PrIr2Ge2 (P4/nmm): calculated and measured properties

Lattice constant c: calculated: DFT-PBEsol 10.04 Å | measured: 10.057 Å (CaBe2Ge2 type)
Lattice constant a: calculated: DFT-PBEsol 4.22 Å | measured: 4.235 Å (CaBe2Ge2 type)